compound; symmetry; case; method; remark; result
V8Mo; I4/mmm; -; r2SCAN+SOC; -; electronic density of states near the Fermi level (within about 0.2 eV) 1.461 states/eV per atom
W₃Ta₄; R-3m; Nb incorporated on the Ta sublattice (next to 5 Ta and 3 W), substitution level 1/16; HISS; -; electronic density of states near the Fermi level (within about 0.4 eV) 0.672 states/eV per atom
ordered Sc₄Te₁.₅S₂.₅Se; P1; -; r²SCAN; -; cell volume per atom 22.5 Å³/atom
Cd₂Mg₂KAs₃; R-3m; neutral K vacancy, 32-atom simulation cell; r²SCAN; -; "average nearest-neighbor outward relaxation at the defect site -0.026 Å; largest displacement of a host atom 0.094 Å"
Ti₂Si₃Nb₂C₇; Cm; Ta incorporated on the Nb sublattice (site 2 of 2), substitution level 1/6; HSE; doubtful: it includes the strain energy of another functional's geometry; substitution energy -0.19 eV
SnGe2; I-4m2; (100) surface, 8.4 Å film, hydrogen-capped; MACE-MPA-0 (machine-learned potential); -; surface formation energy with respect to the bulk and H₂ molecules 0.347 J/m²
Nb₃TiC₂P₂; P3m1; -; GGA-PBEsol; -; incompressibility 232 GPa
PtLa₂Ba; R-3m; -; r²SCAN; -; electronic density of states near the Fermi level (within about 0.4 eV) 1.504 states/eV per atom
MgTiPtPd; F-43m; -; HSE03; -; electronic density of states near the Fermi level (within about 0.4 eV) 0.606 states/eV per atom
AlGa₅N₃As₃; P31m; -; r²SCAN; -; heat of formation -0.28 eV per atom
V3Cr4; R3m; (11-20) surface, 8.1 Å film; GGA-PBEsol; -; work function 4.82 eV
ordered Mg₀.₃₇₅Zn₀.₆₂₅S₀.₆₂₅Te₀.₃₇₅; P3m1; -; r²SCAN; -; "theoretical largest eigenvalue gap in the neighborhood of the Fermi level 0.880 eV; theoretical occupied-unoccupied gap 0.880 eV"
TiNa₂O₃; C2/c; (001) surface, t_film = 5.0 Å; LAK; doubtful: it includes the strain energy of another functional's geometry; E_surf 0.96 J/m²
MgHf2Zr2N5; Cm; -; GGA-PBEsol; -; "electronic density of states near the Fermi level (within about 0.4 eV) 0.213 states/eV per atom; mixing enthalpy with respect to I4/m MgHf₄N₅ and I4/m MgZr₄N₅ -1.375 meV atom⁻¹"
TiGeTe6; C2/m; sheet, 2 layers; rev-vdW-DF2; -; electron effective mass 0.12 m₀
BiGa₄Au₃Sr₂; C222; Cd incorporated on the Au sublattice (5-fold site), substitution level 1/9; HSE; -; electronic density of states near the Fermi level (within about 0.4 eV) 0.316 states/eV per atom
Ga₂Fe₆B; P31m; neutral Ga vacancy, 27-atom simulation cell; PBEsol+DMFT; -; "long-time d-shell moment in the paramagnet (maximum over sites) 2.044 μB; max. instantaneous d moment 2.461 μB"
InAgRbCl₆; C2; (100) surface, t_film = 13.8 Å; MS0; -; electron affinity (EA) 6.25 eV
RhZrMg; P4/nmm; Ag incorporated on the Mg sublattice, substitution level 1/18; r²SCAN; -; "a-axis length 3.269 Å; cell parameter along the c axis 10.17 Å; mean dopant–neighbour distance over the 14 closest atoms 3.054 Å; per-atom volume change ΔV/V_0 -0.364 %"
ordered Cd₀.₃₇₅Hg₀.₅Zn₀.₁₂₅Te; Pm; -; r²SCAN; -; theoretical occupied-unoccupied gap 0.186 eV
SnGa₂I₆; R3; two-dimensional crystal, 4 layers thick; MS0; -; IP 5.85 eV
SnIn₂AgSr; I4mm; (100) surface, t_film = 4.6 Å; WC; -; theoretical band gap 0.00 eV
Sr4BiBr5; C2/m; (010) surface, 9.2 Å film; GGA-PBEsol; -; electron affinity (EA) 2.92 eV
Ru2Rh2NiAl5; P4mm; (110) surface, 6.3 Å film; PET-OMat-S (machine-learned potential); -; E_surf 1.94 J/m²
Hf2Zr2NbN5; I4mm; P substituting for N (next to 4 Hf and 2 Zr), 1 in 25; GGA-PBEsol; doubtful: two programs disagree under PBEsol; substitution energy 3.55 eV
Hf5Al11; P4mm; Zn substituting for Al (site 2 of 7), 1 in 22; HSE12; -; electronic density of states near the Fermi level (within about 0.4 eV) 0.262 states/eV per atom
MoNbSSe₃; Pmm2; Te incorporated on the S sublattice, substitution level 1/4; r2SCAN+D3(BJ); -; "a-axis length 3.378 Å; b 12.87 Å; cell parameter along the c axis 5.845 Å; mean dopant–neighbour distance over the 3 closest atoms 2.759 Å; per-atom volume change ΔV/V_0 2.817 %"
CuAu₂Ag₄; Immm; -; PET-OMat-S (machine-learned potential); -; heat of formation -0.01 eV per atom
AuBa₃; R-3m; (11-20) surface, t_film = 6.9 Å; GGA-PBEsol; -; electronic density of states near the Fermi level (within about 0.2 eV) 1.365 states/eV per atom
MoP2; Cmc21; (100) surface, 9.4 Å film; WC; -; work function 4.36 eV
Ni₄BaO₈; R-3m; Sn incorporated on the Ni sublattice (site 1 of 2), substitution level 1/8; OFR2; -; "net spin magnetisation per cell 3.999 μB; largest atomic spin magnetic moment 0.742 μB"
Co2PtTe4; Fd-3m; neutral Pt-on-Co antisite, 28-atom cell, from the pure elements; GGA-PBEsol; -; E_form -0.30 eV